- single-silanol α-cristobalite SiO2(101) (4.9 nm⁻²) dosed with 2.5 nm⁻² HF, one impact of a neutral 25 eV Ar atom, incidence along the surface normal, lateral distance 1.30 Å to the O atom 1.1 Å below the top and 0.26 Å to the Si atom 2.1 Å below the top, slab temperature 0 K, at peak projectile force: r2SCAN+rVV10 on r2SCAN geometries (remark: not checked against measurements; one trajectory, not a mean) potential energy referenced to the undisturbed surface and a distant projectile 12.94 eV
- initially bare Si(100), with buckled dimers (p(2×2)), after adding 16.9 F per nm², one impact of a neutral 25 eV Ar atom, incident along the normal, aimed at a point 0.1 Å from the highest Si atom, on a line that passes 1.43 Å from F 0.7 Å above the top and 1.53 Å from F 0.7 Å above the top, slab at 0 K, at the moment of the greatest force on the projectile: PBEsol on r2SCAN geometries (remark: not checked against measurements; one trajectory, not a mean) potential energy referenced to the undisturbed surface and a distant projectile 13.49 eV